Computed values

Mo(110), with half a layer of O in threefold hollows (2×1), C atom (bonded to 3 H and C; one of 2 alike) of intact adsorbed AlMe2(OiPr), coverage 0.89 per nm² by PBEsol ΔSCF on r2SCAN+rVV10 geometries (remark: not checked against measurements; at best metastable, as a reacted form is lower) => core-level C 1s binding-energy shift (relative to C bonded to 3 H and C in gaseous AlMe2(OiPr), after adding the adsorbate-free surface's work function) -0.73 eV
the aqueous equilibrium [Cu(C3H2O4)(H2O)3] ⇌ [Cu(C3H2O4)(OH)(H2O)2]⁻ + H⁺, ligand, in any protonation state: malonate by r2SCAN-D4/SMD//B3LYP-D4 with no outer waters and a literature proton hydration energy (remark: the same calculation in ωB97M-V/SMD missed its lab check; the method's mean absolute error on like measurements is 4.0 log units) => pKa at 25 °C 8.4
2H-WS2 (P63/mmc) substitutionally doped with tantalum to 5.7×10²⁰ cm⁻³ (3.12% of the tungsten sites), bulk layered crystal, periodic array of neutral dopants, at the undoped r2SCAN+rVV10 lattice, no spin-orbit coupling by r2SCAN on r2SCAN+rVV10 geometries (remark: the same calculation in HSE06 missed its lab check) => optical effective mass along c (undoped host with as many holes in rigid bands) 0.928 m_e, optical effective mass perpendicular to c (undoped host with as many holes in rigid bands) 0.704 m_e
diamond-cubic Ge (Fd-3m), interstitial Mn, in its lowest form at each charge by DD-r2SCAN => relaxation volume (charge +2, Fermi level at the valence band top) 16.4 Å³, relaxation volume (charge +2, Fermi level at the conduction band bottom) 31.9 Å³, slope of the formation energy with tensile biaxial strain in the (001) plane (charge +2, Fermi level at the valence band top) -99 meV/%, slope of the formation energy with tensile strain under uniaxial stress along [110] (charge +2, Fermi level at the valence band top) -48 meV/%
am-InGaZnO4, In atom (bonded to 5 O and 1 H; to 6 O without the defect; 2.06 Å from the defect) at interstitial H (charge -1; as H on metal; nearest metals Ga at 1.6 Å, In at 2.1 Å, In at 2.7 Å, Zn at 3.3 Å and In at 3.4 Å) by LAK on r2SCAN geometries (remark: such values missed their lab check, which had only other elements; a learned potential made the glass; usually not the lowest form at this charge) => quadrupole coupling C_Q of ¹¹⁵In -156 MHz
layered hexagonal (held flat) Al0.67Sc0.33N with Mg on 8.33% of the cation sites and Ti on 8.33% of the cation sites, stress-free, one quasi-random Al24Sc16Ti4Mg4N48 cell by r2SCAN+rVV10 (remark: not checked against measurements) => energy relative to the wurtzite phase 17.8 meV per formula unit
SrHfO3 in its perovskite form, (001) film at 0% biaxial strain, space group Pnma, pseudocubic axes a ≤ b by DFT-LDA (remark: the same calculation in PBEsol on the r2SCAN+rVV10 structure missed its lab check) => optical permittivity along a 4.47, optical permittivity along b 4.44, optical permittivity along c 4.47
gas-phase ion-pair formation e⁻ + SH(NMe2) → SH⁻ + NMe2⁺ + e⁻ by CCSD(T)//ωB97X-D3(BJ) (remark: not checked against measurements; a ground state's spin is unsure; the ion is taken intact, though it has a lower isomer) => thermochemical threshold energy at 0 K 9.21 eV